Simulation summary

1. CH₃CH₂OH* → CH₃CHOH* + H* on Ru(0001) with 0.6 p-cymene molecules per nm² preadsorbed, 1.59 nm² cell, cymene: p-cymene: optB88-vdW//rev-vdW-DF2 (remark: the same calculation in rev-vdW-DF2 missed its lab check on clean surfaces' barriers; the clean surface's cell may differ in width) ETS(covered) − ETS(clean), both relative to the gas phase 0.07 eV
2. tetragonal Zn₂SnO₄ (zinc orthostannate) (P4₁22, No. 91), Ni substitutional on Zn (NiZn), site 4a, first coordination shell 6 × O, average site–O distance 2.13 Å: r2SCAN Q_Bader(Ni), q = +2 1.54 e, Q_Bader(Ni), q = +1 1.44 e, Q_Bader(Ni), q = 0 1.28 e
3. MgO (magnesium oxide), vacancy–Cd defect pair (VMg–CdMg), in the lowest-energy configuration along its migration path: r2SCAN (remark: not checked against measurements) minimum eigenvalue of the elastic dipole tensor P(q = -2), electron chemical potential at the VBM (positive for a defect that expands the host) 11.8 eV, intermediate principal value of the force dipole tensor (elastic dipole, positive for dilation of the crystal) in the -2 charge state, EF at the valence band top 13.5 eV, P_max(q = -2, EF = E_VBM), largest eigenvalue of the elastic dipole tensor (positive = expansion) 15.0 eV
4. alpha-quartz germanium dioxide (P3₁21, No. 152), interstitial Zn diffusion, path: the lowest for long-range travel along one line, charge +2: HSE06 (remark: a rival form or path lies close; not checked against measurements) pressure derivative of the migration barrier, dE_m/dP -1.1 Å3, biaxial strain sensitivity of the activation energy for migration, (001) plane, tension positive -5 meV/%, smallest signed change in migration barrier per unit tensile strain over all orientations, uniaxial stress along [100] -14 meV/%, maximum strain derivative of the migration barrier over orientations, uniaxial stress along [100] (tensile strain positive) 23 meV/%
5. bare (111) surface of cubic bixbyite In₂O₃, etch step *InBr + HBr(g) → *InBr-Br + H (on 1 O), where Br is shared with In (HBr splitting its H-Br bond; once the site has reacted with 1 HBr), supercell cross-section 1.78 nm²: HSE06-D3(BJ)//r²SCAN+rVV10 (remark: not checked against measurements; other bonds change too; the product isn't quite the equation's) energy of reaction (infinitely separated reactants to product) -2.40 eV
6. Na₂Si₂O₅ in non-crystalline form, reaction Si-O + HF → Si-F + H-O of one molecule with one Si-O bond, at a typical Si–O–Si linkage of 130°, breaking bond 1.64 Å, target Si bonded to 4 O, leaving O to 2 Si: rev-vdW-DF2 on r²SCAN+rVV10 geometries (remark: not checked against measurements; a learned potential made the glass; other bonds change too; the search is unsure in glasses with a metal) insertion energy of the intact molecule from the gas phase to a site beside the bond in the empty glass -0.88 eV
7. reaction Si2H6* → 2 SiH3* on Ir(111) precovered with 2.5 Me-amd per nm², 1.61 nm² cell, Me-amd: N,N'-dimethylacetamidinate: RPBE//rev-vdW-DF2 (remark: a bond is so stretched that an adsorbate may be little more than its pieces; the path may rise further; only an estimate, as no saddle converged) reverse Ea relative to isolated adsorbed products 4.32 eV
8. hydroxylated bixbyite Y₂O₃(111) surface with 3.1 bridging OH groups per nm², surface Y atom (bonded to 5 O; 1.6 Å below the adsorbate-free surface's top heavy atom; one of 2 alike) beside the adsorbed product of the step O-H* + AlMe3 → O-AlMe2* + CH4, areal coverage of 0.52 per square nanometer: HSE06 ΔSCF on r²SCAN+rVV10 geometries (remark: its lab check passed, but had no case like this; its calibration, in a metal, may not carry over; the product may have lower forms; less sure for a transition metal in a compound) Y 3d5/2 binding energy (referenced to the vacuum level of the adsorbate-free surface, calibrated to one measured line) 160.26 eV
9. clean (110) facet of GaAs, etch step *AsH + HF(g) → F (on 1 Ga) + *AsH-H (HF splitting its H-F bond; once the site has reacted with 1 HF), supercell cross-section 1.35 nm²: RPBE//r²SCAN+rVV10 (remark: not checked against measurements) E_act (adsorbed reactants → TS) 1.14 eV, transition state energy ETS referenced to the free reactants 0.71 eV, reverse barrier 0.47 eV
10. CCHCH2CHCCHCHCO adsorbed on Pt(111): r²SCAN+rVV10//rev-vdW-DF2 (remark: the same calculation in rev-vdW-DF2 missed its lab check) formation energy w.r.t. CH₄(g) + H₂O(g) + H₂(g) 8.29 eV
11. EtSH adsorbed on α-quartz SiO2(10-10) with 7.6 vicinal silanols per nm², undissociated, 0.76 molecules/nm²: HSE06-D3//r²SCAN+rVV10 (remark: the same calculation in r2SCAN+rVV10 missed its lab check) E_ads (negative for stable adsorption) -0.53 eV
12. cubic C (carbon) (Fd3̄m, No. 227), bismuth replacing carbon at the intrinsic stacking fault on the (111) plane, net charge 0, dopant plus its carrier, as at high doping levels: r2SCAN (remark: not checked against measurements) segregation energy at the site closest to the fault plane (negative = bound) -1.202 eV